DFT-PBEsol run on rhombohedral As2 In7 P2 Sb3 in R3m, +1.2% axial strain in the [0001] direction finished: average volume per atom = 30.2 Å³ per atom